Computed values

With the mean of r²SCAN and BEEF-vdW, we obtain for O* on the W(110)-supported Re monolayer with +1% applied strain an oxygen adsorption energy (θ = 1/4 ML) of -3.51 eV, a differential adsorption energy of oxygen on going from 1/4 to 1/2 monolayer of -3.18 eV, a differential O adsorption energy from 1/2 to 1 ML of -2.73 eV, a ΔΦ at 1/4 ML of 0.23 eV, a wavenumber of the perpendicular mode of adsorbed O at 1/4 ML of 492 cm⁻¹ and an energy to exchange the top two layers with adsorbed oxygen of -0.12 eV/atom.

With PET-MAD (a learned potential), we obtain for a (10-15) grain boundary in Ru with C in hole 3 and S for its roomy atom and S for its tight atom a segregation energy normalised per defect of -1.04 eV, a GB energy of 0.171 J m⁻² and an excess volume V_ex of 1.10 angstrom.

With PET-MAD (a learned potential), we obtain for the S jump across Si⁴⁺ from O to substitutional S on the O site in amorphous SiO2 model E (site 31, Si-O-Si bond angles of 120° and 120°) a hop reaction energy (E_FS − E_IS) of -0.873 eV and an E_mig of 1.35 eV.

With r²SCAN, we obtain for a Σ13(320) grain boundary in Mo, second form a GB energy of 2.18 J m⁻², an excess volume V_ex of 0.244 angstrom and a specific resistance of 0.6061 fΩ m².

Calculations on boron incorporated in the film on the silicon site surrounded by 4 titanium and 4 silicon atoms (site 2) in sample 3 of silicon contacted with amorphous Ti0.50Si0.50 with PET-MAD (a learned potential, unrelaxed) yield a dopant segregation energy referenced to the bulk of -0.48 eV.

With r²SCAN (VASP, relaxed), we obtain for B substituting for Si in atomic plane 2 of the interface between amorphous Ti0.50(Si,Ge)0.50 and Si0.5Ge0.5 (site 1, 4 Si nearest neighbours, sample 3) a dopant segregation energy referenced to the bulk of 0.038 eV, an electron Schottky barrier shift Δφ_Bn of 0.167 eV and a dopant-induced volume change of -14.8 Å3.

Calculations on Se_Si at the a-Ti0.50(Si,Ge)0.50/Si0.5Ge0.5 contact (sample 2, plane 5, site 1, neighbours: 2 Ge, 2 Si) with r²SCAN (VASP, relaxed) yield a dopant segregation energy referenced to the bulk of -0.28 eV, an electron Schottky barrier shift Δφ_Bn of -0.510 eV and a dopant-induced volume change of 8.12 Å3.

With PET-MAD (a learned potential, unrelaxed), we obtain for an amorphous Ti0.33(Si,Ge)0.67 contact on Si0.5Ge0.5 (sample 4) with the Ge atom at site 1 of layer 1 (coordinated to 1 Ti, 2 Ge and 2 Si) replaced by Ga a dopant segregation energy referenced to the bulk of -0.325 eV.

With r²SCAN (VASP, free layers: 2, layers: 4), we obtain for oxygen on +2%-strained Re_ML/Pt/Au(111) an oxygen adsorption energy (θ = 1/4 ML) of -6.04 eV, a differential adsorption energy of oxygen on going from 1/4 to 1/2 monolayer of -2.97 eV, a differential O adsorption energy from 1/2 to 1 ML of -3.25 eV and a wavenumber of the perpendicular mode of adsorbed O at 1/4 ML of 288 cm⁻¹.

Calculations on substitutional As on Si site 4 of plane 4, with 4 Si nearest neighbors, in sample 14 of an amorphous Ti0.50Si0.50 contact to Si with r²SCAN (VASP, relaxed, k points: 4) yield a dopant segregation energy referenced to the bulk of -0.363 eV, an electron Schottky barrier shift Δφ_Bn of -0.443 eV and a dopant-induced volume change of -1.65 Å3.

Calculations on the CO2-loss channel of (H3C)3Si–OCOF with OrbMol (a learned potential, on PBE0 structures) yield an energy barrier of 1.133 eV and a reaction energy of -0.802 eV.

With r²SCAN, we obtain for a Σ13(320) grain boundary in Mo (second structure) with C atoms at interstitial sites 1 and 2 a segregation energy normalised per defect of -2.39 eV, a GB energy of 0.0558 J m⁻² and an excess volume V_ex of 0.443 angstrom.

Calculations on the Cu Σ9(221) GB with two C interstitials (sites 1 and 3) and one substitutional C atom (large-volume site) with r²SCAN (our DFT code, relaxing) yield a segregation energy normalised per defect of -1.03 eV, a GB energy of -1.71 J m⁻² and an excess volume V_ex of 1.15 angstrom.

Calculations on the Ga diffusion hop along (CH2)_O–Si⁴⁺–(CH2)_O in Si(110)/SiO2 interface model A at a strain of -1.2% (around site 42, ∠Si–O–Si = 164° and 121°) with PET-MAD (a learned potential) yield a hop reaction energy (E_FS − E_IS) of 0.505 eV and an E_mig of 1.14 eV.

Calculations on oxygen adsorbed on a single atomic layer of vanadium on tungsten (110) subjected to -4.5% strain with PET-MAD (a learned potential) yield an oxygen adsorption energy (θ = 1/4 ML) of -6.30 eV, a differential adsorption energy of oxygen on going from 1/4 to 1/2 monolayer of -5.81 eV, a differential O adsorption energy from 1/2 to 1 ML of -4.80 eV and a wavenumber of the perpendicular mode of adsorbed O at 1/4 ML of 525 cm⁻¹.

With r²SCAN (VASP, on a learned potential's structure), we obtain for B hopping along Si³⁺-O-Si³⁺ at a Si(110)/SiO2 interface, model E (across 21: Si-O-Si 139°) with charge +1 a ΔE_f referenced to the atom in the Si crystal and the host at the same charge q of 1.74 eV and a hop reaction energy (E_FS − E_IS) of -0.152 eV.

With PET-MAD (a learned potential), we obtain for the hop of one silicon atom along the Si³⁺–O–Si⁴⁺ bridge in SiO2/Si(110) interface model C at a strain of +3.2% (crossing no. 13, Si–O–Si angle of 136°) a formation energy referenced to the atom in crystalline Si of 2.69 eV and a hop reaction energy (E_FS − E_IS) of -0.0537 eV.

With a tunnelling model on HSE06+SOC, we obtain for substitutional C on Si site 1 (1 Ti and 4 Si neighbours) in plane 1 of the a-Ti0.50Si0.50/Si contact (wide sample 10) a log10 of the specific contact resistance in Ω cm² of -8.92.

With PET-MAD (a learned potential), we obtain for O* on the Ru(0001)-supported Cu monolayer with +3.8% applied strain an oxygen adsorption energy (θ = 1/4 ML) of -2.99 eV, a differential adsorption energy of oxygen on going from 1/4 to 1/2 monolayer of -2.16 eV, a differential O adsorption energy from 1/2 to 1 ML of -0.912 eV and a wavenumber of the perpendicular mode of adsorbed O at 1/4 ML of 349 cm⁻¹.

With the mean of r²SCAN and BEEF-vdW, we obtain for oxygen on Pb(111) at +8% strain (remark: the structure didn't stay intact) an oxygen adsorption energy (θ = 1/4 ML) of -1.56 eV, a ΔΦ at 1/4 ML of -0.13 eV, a wavenumber of the perpendicular mode of adsorbed O at 1/4 ML of 200 cm⁻¹ and an energy to exchange the top two layers with adsorbed oxygen of 0.00 eV/atom.

With r²SCAN (VASP, relaxed, spin orbit: False), we obtain for the indium interstitial at site 2 (2 Ti and 6 Si neighbours) in an amorphous Ti0.50Si0.50 contact layer on silicon (sample 21) a dopant segregation energy referenced to the bulk of -0.748 eV, an electron Schottky barrier shift Δφ_Bn of -0.0386 eV and a dopant-induced volume change of 16.0 Å3.

Calculations on a GB in Ru with boundary plane (21-30) with LDA (SIESTA, unrelaxed, basis: double-ζ polarised) yield a specific resistance of 0.5758 fΩ m².

Calculations on tellurium migrating in charge state +1 along Si⁰-Si²⁺-O (entry 21, with 2.35 Å Si-Si bond and 142° Si-O-Si angle) at the model B interface between (001) silicon and SiO2 at a strain of -1.5% with PET-MAD (a learned potential) yield a hop reaction energy (E_FS − E_IS) of 1.39 eV and an E_mig of 2.41 eV.

With OrbMol (a learned potential, on PBE0 structures), we obtain for the insertion of AlH into H3Ge-OH an entrance-channel well depth of 49.79 kJ/mol, an insertion barrier height of -11.51 kJ/mol and a Δ_rE of -237.78 kJ/mol.

With PET-MAD (a learned potential, grain ang: 16, relaxed ang: 12), we obtain for a Σ17(530) grain boundary in W with S at interstitial site 1 and Cl at the tight substitutional site a segregation energy normalised per defect of -2.91 eV, a GB energy of -0.715 J m⁻² and an excess volume V_ex of 1.39 angstrom.

With r²SCAN (CP2K, relaxed), we obtain for Xe hopping along O-Si⁴⁺-O at a Si(001)/SiO2 interface, model B (around 21: Si-O-Si 150° and 141°) a hop reaction energy (E_FS − E_IS) of -0.858 eV and an E_mig of 5.42 eV.

Calculations on a (11-21) grain boundary in ruthenium with sulfur atoms filling interstices 1 and 2 and replacing the host atoms at the open and crowded sites with r²SCAN yield a segregation energy normalised per defect of -1.97 eV, a GB energy of -4.98 J m⁻² and an excess volume V_ex of 2.70 angstrom.

Calculations on O2 on Co(0001) at +3% strain, bare with the mean of r²SCAN and BEEF-vdW yield an activation barrier for dissociation of O2 of 0.00 eV, a ΔE for dissociative adsorption of O2 of -5.19 eV and a surface work function (WF) before interaction with the incident O2 of 4.85 eV.

With r²SCAN (our DFT code, on a learned potential's structure, mesh ang: 32), we obtain for Cu Σ3(112) GB + O (interstitial, site 1) a segregation energy normalised per defect of -0.88 eV and a GB energy of -0.227 J m⁻².

With PET-MAD (a learned potential), we obtain for O/K(110) (ε = +1%) an oxygen adsorption energy (θ = 1/4 ML) of -3.87 eV, a differential adsorption energy of oxygen on going from 1/4 to 1/2 monolayer of -3.47 eV, a differential O adsorption energy from 1/2 to 1 ML of -3.25 eV and a wavenumber of the perpendicular mode of adsorbed O at 1/4 ML of 265 cm⁻¹.

With PET-MAD (a learned potential), we obtain for O/Ir(111) (ε = +3.5%) an oxygen adsorption energy (θ = 1/4 ML) of -3.06 eV, a differential adsorption energy of oxygen on going from 1/4 to 1/2 monolayer of -2.30 eV, a differential O adsorption energy from 1/2 to 1 ML of -1.24 eV and a wavenumber of the perpendicular mode of adsorbed O at 1/4 ML of 433 cm⁻¹.

Calculations on substitutional Ga on Si site 1 of plane 4, with 4 Si nearest neighbors, in sample 1 of an amorphous Ti0.33Si0.67 contact to Si with r²SCAN yield a dopant-induced volume change of -0.508 Å3, an E_res after dopant removal of 0.00052 eV and an absolute residual volume change after dopant removal of 0.25 Å3.